First-principles data

Compound, Symmetry, System, Theory, Remark, Formation energy [eV/atom], lab value
trigonal ordered Cd0.25Zn0.75S0.75Se0.25, P3m1, -, PET-OMat-S (machine-learned potential), -, -0.7, -
trigonal ordered CuGa0.5Al0.5O2, P-3m1, -, SevenNet-0 (machine-learned potential), -, -1.7, -
Ru2ZrN3, P-3m1, -, MACE-MPA-0 (machine-learned potential), -, -0.1, -
Mn6Ga2CN, P4/mmm, -, PET-OMat-S (machine-learned potential), -, -0.3, -
tetragonal ordered GeZr0.5Ti0.5O3, P4/mmm, -, PBEsol, doubtful: it includes the strain energy of another functional's geometry, -2.1, -
NbTiN2Br2, P-6m2, -, PBE, doubtful: it includes the strain energy of another functional's geometry, -0.6, -
monoclinic Sn2Cu2AgPd3, Pm, -, WC, -, -0.3, -
orthorhombic Bi2Sr4PN, Amm2, -, LDA+SOC, doubtful: it includes the strain energy of another functional's geometry, -0.8, -
rhombohedral ordered Ga0.4Al0.6Sb0.4As0.6, R3m, -, revPBE, -, -0.3, -
SnGe4Se5, Cm, -, MACE-MPA-0 (machine-learned potential), -, -0.3, -
tetragonal CdSnO2, P4mm, -, PBE+D3, doubtful: it includes the strain energy of another functional's geometry, -1.0, -
tetragonal InBaNaP2, P-4m2, -, LDA, -, -0.2, -
Ga5PAs4, I-4, -, WC, -, -0.3, -
trigonal Ru6TiGe3Si3, P3m1, -, PBE, -, -0.2, -
rhombohedral NiPtMg4Li2, R-3m, -, r²SCAN+rVV10, doubtful: it includes the strain energy of another functional's geometry, -0.4, -
orthorhombic CoCuF5, Pnma, -, PBE+U, -, -2.0, -
orthorhombic Mn3Sr2P4, Ibam, -, PBE, -, -0.7, -
hexagonal VTa2N3, P-6, -, PBEsol, -, -1.3, -
CdAs2SnS6, -, sheet, PBEsol, -, -0.2, -
Sc3InAl2N6, P3m1, -, PBE, doubtful: it includes the strain energy of another functional's geometry, -1.2, -
Ga6P5As, C222, -, PET-OMAD-S (machine-learned potential), -, -0.4, -
hexagonal ZnSnS2, P-6m2, -, rev-vdW-DF2, -, -0.5, -
Y3Ag2HgMg3, Amm2, -, r²SCAN, -, -0.2, -
hexagonal lanthana, P6/mmm, -, PBE, doubtful: it includes the strain energy of another functional's geometry, -3.2, "La2O3 (hexagonal, P-3m1): formation enthalpy = -428.7 kcal/mol (298.15 K)"